Calculated properties

the aqueous cleavage of the Si-N bond of Si(NH2)3-NH2 (a cluster model of silicon nitride) by F⁻, 2 further explicit waters, etchant at 1 mol/L, associative path; ωB97M-V/SMD//B3LYP-D4 (remark: this method missed its lab check; ωB97M-V's Si-N barriers are far below those from measured etch rates); gas-phase electronic component of the free-energy barrier at 25 °C -54.8 kJ/mol; continuum solvation contribution to the Gibbs energy of activation at 25 °C 56.0 kJ/mol; vibrational zero-point term in the activation Gibbs energy at T = 25 °C 11.8 kJ/mol; thermal enthalpy term ΔH‡_therm of the Gibbs energy of activation at 25 °C -3.1 kJ/mol; −TΔ‡S (25 °C) 55.4 kJ/mol
clean TiN(100), one impact of a neutral 50 eV Ar atom, at normal incidence, aiming point 0.1 Å from the center of the largest gap between surface atoms, line of incidence 1.40 and 1.58 Å from two surface N atoms, substrate at 0 K, depths relative to the highest substrate atom, positive into the substrate; r²SCAN molecular dynamics (remark: one trajectory, not a mean); kinetic energy (KE) of the substrate atoms at a simulation time of 438.8 fs 9.38 eV
h-BN, substitutional aluminum impurity at the boron site (Al_B), at the measured lattice, charge -1, spin 1/2, about Cs symmetry, nucleus: B with 3 N at 1.49 to 1.50 Å, with the most spin; HSE (remark: this charge is never the stable one; in a test radical the isotropic part was over 25% off the all-electron value); principal ¹¹B hyperfine coupling constant of smallest magnitude 28.0 MHz; ¹¹B principal hyperfine component A_2 (intermediate in magnitude) 28.1 MHz; ¹¹B hyperfine tensor eigenvalue of largest magnitude 90.1 MHz; core polarisation term of the ¹¹B isotropic HFCC -24.8 MHz
adatom of oxygen on the (0001)-oriented ruthenium surface, least strongly bound atom of the O adlayer (10.5 nm⁻², 6 per cell), lowest-energy site, other adatoms remaining on the surface; rev-vdW-DF2; lowest of the three vibrational frequencies of O (host atoms fixed) 317 cm⁻¹; intermediate frequency among the three frozen-host vibrational modes of the oxygen atom 327 cm⁻¹; ν_max(O) (highest of 3 modes, fixed host) 567 cm⁻¹
hexagonal La2O3 (space group P-3m1), Hf on La's site next to Sr on La's site, in its lowest form at each charge; r²SCAN (remark: depends on the cell's size; not checked against measurements); dε(-1/-2)/dP, referenced to the VBM 18 meV/GPa; pressure dependence of the (-1/-2) level depth below E_C, d(E_C − E_T)/dP -16 meV/GPa
gaseous n-C3F7, name: heptafluoropropyl radical; binary-encounter-Bethe (BEB) theory on G0W0 levels//ωB97X-D3(BJ) (remark: not checked against measurements); energy of the electron-impact ionisation cross-section maximum 118 eV
an N dangling bond (backed by two Si and one Ga) with O in place of the N near the interface of Si3N4 on the polar faces of GaN, 1.4 Å into the amorphous Si3N4 from interface 1, the Ga face, (0001), of GaN against Si3N4; HSE (remark: one site in one model; shallow levels aren't counted; the defect moves or rebonds away from this site; the carrier is trapped on other atoms nearby); thermodynamically stable charge state for E_F at the GaN valence band maximum 1 e; q (E_F at GaN CBM) 0.00 e
W (space group Im-3m), solute Mn on the (110) surface, unreconstructed, with the step along [1-11], on the vicinal (5 4 -1) surface with terraces 11.6 Å wide, one Mn per 8.2 Å of step, with Mn as an adatom on the terrace; GGA-PBEsol (remark: converged only to about 0.04 eV); ΔΦ relative to the clean surface -0.39 eV
TaC (space group Fm-3m, no. 225), free-standing (100) slab, 1.12 nm thick,, thickness of 5 atomic planes; r²SCAN; N(E_F) 0.302 states/(eV atom)
amorphous ternary oxide containing indium and gallium in a mole ratio of 1 to 2, O atom (bonded to 3 In and 1 Ga; 3.18 Å from the defect) at an O vacancy with one H 4.3 Å away (charge +1; as H on metal; the missing O was bonded to 1 In and 2 Ga; the metals nearest to the vacant site are Ga at 1.9 Å, In at 2.0 Å, Ga at 2.3 Å, In at 2.9 Å and Ga at 3.5 Å); HSE06 on r²SCAN geometries (remark: such values missed their lab check; a learned potential made the glass); ¹⁷O QCC (C_Q) 3.38 MHz
HfZrO4 (space group Pc, no. 7), tantalum-magnesium pair (Ta_Hf–Mg_Hf), ordered phase of the alloy, minimum-energy defect configuration at each q; HSE (remark: the supercell may bias an open shell's anisotropy; not checked against measurements); variation in defect formation energy with Fermi level at the top of the valence band, charge state -2, isotropic volume change of -1.5% 16 meV; variation in defect formation energy with Fermi level at the top of the valence band, charge state -2, isotropic volume change of +1.5% -18 meV; strain-induced shift in formation energy under -2% in-plane biaxial strain on (001), q = -2, E_F = E_VBM -89 meV; strain-induced shift in formation energy under +2% in-plane biaxial strain on (001), q = -2, E_F = E_VBM -17 meV; change in defect formation energy at -1% strain under uniaxial stress along [100], charge state -2, Fermi level at the VBM -53 meV; change in defect formation energy at +1% strain under uniaxial stress along [100], charge state -2, Fermi level at the VBM 40 meV
3C-SiC, substitutional fluorine impurity at the carbon site (F_C), +2 charge state with 1 unpaired e⁻, excluding scattering by free carriers; HSE06 (partly with r²SCAN force constants) + T-matrix and Boltzmann transport (remark: the same calculation in r2SCAN missed its lab check on dopants that give free carriers; the defect's scattering is probably a little low; leaves out scattering by the defect's spin or reorientation; may not be converged in the phonon mesh; rough, as it's largely extrapolated to long waves; from a small supercell, whose images affect the defect strongly; rough, as an atom is too loosely held to be harmonic); lattice thermal conductivity at 300 K for a defect concentration of 1 × 10²¹ cm⁻³ 52.5 W/(m·K)
bare monoclinic HfO2(-111), N atom (bonded to N and C, and to Hf of the surface) of intact adsorbed benzotriazole, coverage 0.76 per nm²; r²SCAN on r²SCAN+rVV10 geometries (remark: at best metastable, as a reacted form is lower; less sure, as electrons probably drifted into a level that the hole pulls down); final-state Bader charge of N, including the core-hole charge -0.80 e; Bader electrons gained by the adsorbate upon core-hole creation (overestimates the charge transfer) 0.24
tetragonal SrTiO3 (space group I4/mcm, no. 140), substitutional iridium impurity at the titanium site (Ir_Ti), total magnetic moment 3 μB for q = +2 and 2 μB for q = +1; HSE (remark: depends on the cell's size; may include a distortion of the host itself; such values missed their lab check); reorganisation energy λ for q = +2, starting at the q = +1 equilibrium geometry 0.86 eV; Huang–Rhys factor on the q = +2 potential energy surface, starting from the q = +1 structure 17; effective harmonic phonon energy of the q = +2 potential energy curve in the +2/+1 configuration coordinate diagram 41 meV; reorganisation energy λ for q = +1, starting at the q = +2 equilibrium geometry 0.89 eV; Huang–Rhys factor on the q = +1 potential energy surface, starting from the q = +2 structure 17; effective harmonic phonon energy of the q = +1 potential energy curve in the +2/+1 configuration coordinate diagram 44 meV
otherwise clean Ge(001)-2×1, reaction CH3* → CH2* + H* (decomposition of an adsorbed fragment; the group's H moves to a surface Ge atom that is three or more bonds from its site) at the two atoms of one dimer (Ge-CH3 and Ge-H), 2.56 nm² cell; rev-vdW-DF2//r²SCAN+rVV10 (remark: not checked against measurements; other bonds change too); energy change of the reaction 0.92 eV
bare amorphous Al2O3, O atom (bonded to H and C, and to Al of the surface) of intact adsorbed MeOH, coverage 0.90 per nm²; r²SCAN ΔSCF on r²SCAN+rVV10 geometries (remark: not checked against measurements; one small patch, and a learned potential made the glass; at best metastable, as a reacted form is lower); O 1s CLS (ref. O bonded to H and C in MeOH gas) 1.94 eV; initial-state part of the O 1s shift (relative to O bonded to H and C in gaseous MeOH) 3.45 eV; final-state (screening) part of the O 1s shift (relative to O bonded to H and C in gaseous MeOH) -1.51 eV